First-principles data

Task: estimate the PBE+D3(BJ) result for a sheet of WMoS4 in Pmma (1 layer).
Answer: E_vac − E_VBM 5.8 eV

Q: What does PBE+D3(BJ) give for the (110) surface of SnSiO4 in I41/amd (4.6 Å film)?
A: The E_vac − E_VBM is 7.9 eV.